Calculated properties

Task: estimate the HSE06 hybrid DFT result for FeRu5Sn6 in C2/m (remark: doubtful: it includes the strain energy of another functional's geometry).
Answer: energy of mixing from FeSn and RuSn in the P6/mmm structure -87.85 meV/atom